DFT results

## Y<sub>2</sub>Pd<sub>6</sub>B (space group #166), (0001) face, 18.5 Å slab
HSE results
calculated VBM–CBM gap: 0.0 eV

## PtNiF2 (space group R-3m), (11-20) surface, 4.2 Å film
r²SCAN results
max. atomic spin moment m<sub>s</sub>: 1.736 μ_B

## NiAu<sub>2</sub>Zn (space group #123)
HSE12s results
remark: doubtful
DOS within ~0.4 eV of E<sub>F</sub>: 0.229 states/eV per atom

## MgV<sub>4</sub>AlC<sub>2</sub> (space group #187), neutral vacancy on the Al sublattice, 32-site supercell, all Δμ = 0 relative to the elemental phases
GGA-PBEsol results
defect formation energy: 3.1 eV

## Hf<sub>2</sub>Nb<sub>2</sub>CN<sub>2</sub> (space group #44), (100) face, 8.8 Å slab
GGA-PBEsol results
E<sub>surf</sub>: 1.9 J/m²

## MgY<sub>6</sub>Ru<sub>5</sub> (space group #12)
HSE results
DOS within ~0.4 eV of E<sub>F</sub>: 0.449 states/eV per atom

## zinc-blende BePo (space group F-43m), (110) surface, 12.3 Å film
TASK results
electron affinity: 2.5 eV

## Fe<sub>4</sub>CoGa (space group #123)
PBEsol+DMFT results
calculated VBM–CBM gap: 0.0 eV

## IrCo2Ag (space group R-3m)
PET-OMat-S (machine-learned potential) results
bulk elastic modulus: 171 GPa

## Bi2Se3 (space group R-3c), (0001) surface, 9.7 Å film
MS-PBEl results
remark: doubtful: it includes the strain energy of another functional's geometry
E<sub>surf</sub>: 0.2 J/m²

## La<sub>2</sub>Zn<sub>4</sub>SnGe<sub>3</sub> (space group #115), neutral vacancy on the La sublattice, 30-site supercell, all Δμ = 0 relative to the elemental phases
GGA-PBEsol results
defect formation energy: 2.5 eV

## CaBe2Ge2-type ThCo<sub>2</sub>P<sub>2</sub>, (100) face, 4.0 Å slab
r²SCAN results
electron affinity: 3.8 eV

## Hf<sub>3</sub>Zr<sub>2</sub>S<sub>8</sub>Te<sub>2</sub> (space group #8), isolated sheet, 1-layer
rVV10 results
E<sub>f</sub>: -1.4 eV per atom

## cobalt phosphosulphide (space group #14), (010) face, 10.7 Å slab
GGA-PBEsol results
electron affinity: 4.9 eV

## Ca2CdBi2 (space group Cmc21), Hg substituting for Cd, 1 in 6
vdW-DF results
remark: doubtful: it includes the strain energy of another functional's geometry
ΔE<sub>sub</sub>: -0.2 eV

## Y<sub>3</sub>BiTe<sub>2</sub> (space group #12), (010) face, 13.0 Å slab
MS-B86bl results
DOS within ~0.2 eV of E<sub>F</sub>: 0.603 states/eV per atom